Computed values

compound, system, theory, remark, d(Si–C) between the attacked and leaving atoms [angstrom], internuclear distance r between the attacked silicon and the oxygen of the attacking molecule [angstrom], interatomic distance between the reacting molecule's O and the migrating H [angstrom], d(C_leaving–H_transferred) [angstrom]
H-free a-SiO_xC_y with 9 at.% C (cell composition Si42C10O64), "reaction Si-C + CH3OH → Si-OCH3 + H-C of one molecule with one Si-C bond, at one 1.94 Å bond picked for a low transition state, with the attacked Si bonded to 3 O and 1 C, and the leaving C to 4 Si at angles of 106°, 110° and 114° to the bond, in the product", r²SCAN+rVV10, the glass is a bond-switching model, 3.21, 1.64, 2.30, 1.08